DFT results

V_O–2H complex near the a-HfO₂/a-SiO₂ interface in model 2, in the amorphous HfO₂, 0.3 Å away from interface 1 by hybrid DFT (HSE06) (remark: one site in one model; a lower structure may be missing; includes a wider rearrangement of the stack; its depth differs with its charge; not checked against measurements) -> Eb relative to 2 free H atoms (positive if bound), at fixed charge q = +2 4.71 eV, binding energy of 2 H relative to free atoms (positive = bound), with the Fermi level at midgap of amorphous HfO₂ 4.71 eV